Simulation summary

PBEsol+DMFT predicts that Fe4Ni3 (I4/mmm, #139) has a max. long-lived d moment (PM state) of 2.023 μB and a maximum equal-time d-shell moment of 2.501 μB. rVV10 predicts that C7H10O5 (P2_1, #4) has a me* of 3.85 m_0.